compound	space group	system	method	remark	surface energy γ [J/m2]
YIrCu	Pnma	(001) surface	r²SCAN+rVV10	-	1.86
(210)-oriented cubic Y3BCl3 surface	I4132	-	r2SCAN	perhaps lowered by a distortion	0.76